DFT results

Task: estimate the rev-vdW-DF2 result for Mg substituting for one Ta atom at a depth of 4.0 Å in Al-terminated Al3Ta(110) (remark: this method missed its lab check on pure metals).
Answer: substitutional energy of Mg at the Ta site (μ_Mg and μ_Ta from the pure solids) 1.61 eV

Q: What does r²SCAN ΔSCF on r²SCAN+rVV10 geometries give for a surface Hf atom (bonded to 6 O, and to N of the adsorbate; 3.3 Å below the adsorbate-free surface's top heavy atom) beside intact adsorbed N2O on amorphous HfO2 with 6.7 OH groups/nm² (at a coverage of 0.84/nm²) (remark: its lab check passed, but had no case like this; one small patch, and a learned potential made the glass; less sure for a transition metal in a compound)?
A: The Hf 4f7/2 chemical shift referenced to the substrate's own Hf 4f7/2 line is 0.32 eV, the initial-state component of the Hf 4f7/2 binding energy shift with respect to the substrate line is 0.21 eV and the Hf 4f7/2 XPS shift due to final-state effects, measured from the substrate's own peak is 0.11 eV.